DFT results

According to rev-vdW-DF2, zirconium disulphide (P6$_{3}$mc) has a computed bandgap of 0.88 eV. In the lab, ZrS2 (C6, P-3m1) shows a band gap of 1.68 eV (indirect).
According to DFT-r2SCAN, hemusite (Cu$_{6}$SnMoS$_{8}$) (at 4 gigapascals) has a computed bandgap of 0.86 eV.